First-principles data

compound & symmetry & theory & formation energy per atom [eV atom⁻¹] \\
\hline
Fe2MoO6 & P63/mmc & r²SCAN+U & -1.7 \\
In9B & P-1 & r²SCAN & 0.0 \\